Calculated properties

formula & space group & functional & result \\
\hline
SrPtO₃ & Pnma, No. 62 & DFT (r2SCAN) & average Bader volume of Sr 15.0 Å3; average Bader volume of Pt 12.6 Å3; average Bader volume of O 11.7 Å3 \\
AgCu₂InF₈ & I4̄, No. 82 & r2SCAN+U & average Bader volume of Ag 17.2 Å3; average Bader volume of Cu 11.0 Å3; average Bader volume of In 10.4 Å3; average Bader volume of F 12.7 Å3 \\
ScPuF₆ & Fm3̄m, No. 225 & r2SCAN+U & average Bader volume of Sc 8.2 Å3; average Bader volume of Pu 19.7 Å3; average Bader volume of F 17.6 Å3 \\
Mo₂Ru₅GaB₂ & P4/mbm, No. 127 & DFT (r2SCAN) & average Bader volume of Mo 13.4 Å3; average Bader volume of Ru 14.6 Å3; average Bader volume of Ga 10.8 Å3; average Bader volume of B 6.6 Å3 \\
SrPt₂In₂ & P2₁/m, No. 11 & DFT (r2SCAN) & average Bader volume of Sr 19.5 Å3; average Bader volume of Pt 28.3 Å3; average Bader volume of In 20.6 Å3 \\
Co₈Ge₂B₃ & Pmmn, No. 59 & DFT (r2SCAN) & average Bader volume of Co 10.1 Å3; average Bader volume of Ge 13.6 Å3; average Bader volume of B 6.8 Å3 \\
TbCoSi₃ & I4mm, No. 107 & DFT (r2SCAN) & average Bader volume of Tb 15.7 Å3; average Bader volume of Co 15.0 Å3; average Bader volume of Si 15.6 Å3 \\
ZnCrRhO4 & Imma & r2SCAN+U & average Bader volume of Zn 10.9 Å3; average Bader volume of Cr 7.6 Å3; average Bader volume of Rh 11.7 Å3; average Bader volume of O 11.1 Å3 \\
HoRhIn₅ & P4/mmm, No. 123 & DFT (r2SCAN) & average Bader volume of Ho 17.7 Å3; average Bader volume of Rh 21.3 Å3; average Bader volume of In 23.8 Å3 \\
TiSnO₄ & I4̄m2, No. 119 & DFT (r2SCAN) & average Bader volume of Ti 7.2 Å3; average Bader volume of Sn 10.1 Å3; average Bader volume of O 14.6 Å3 \\
MnRu₄Al₅ & P4/mmm, No. 123 & DFT (r2SCAN) & average Bader volume of Mn 15.4 Å3; average Bader volume of Ru 22.5 Å3; average Bader volume of Al 5.9 Å3 \\
BaMn2C2 & I4/mmm & DFT (r2SCAN) & average Bader volume of Ba 25.2 Å3; average Bader volume of Mn 10.3 Å3; average Bader volume of C 15.3 Å3 \\
Ti4NiAg & P4/mmm & DFT (r2SCAN) & average Bader volume of Ti 13.8 Å3; average Bader volume of Ni 17.7 Å3; average Bader volume of Ag 22.0 Å3 \\
TaV₂B₄ & Immm, No. 71 & DFT (r2SCAN) & average Bader volume of Ta 10.8 Å3; average Bader volume of V 9.1 Å3; average Bader volume of B 8.6 Å3 \\
CrAu₆Al₂ & Fmmm, No. 69 & DFT (r2SCAN) & average Bader volume of Cr 10.7 Å3; average Bader volume of Au 20.8 Å3; average Bader volume of Al 6.6 Å3 \\
Tl₃Fe₂PaO₆ & P3̄m1, No. 164 & r2SCAN+U & average Bader volume of Tl 32.9 Å3; average Bader volume of Fe 14.8 Å3; average Bader volume of Pa 15.4 Å3; average Bader volume of O 16.0 Å3 \\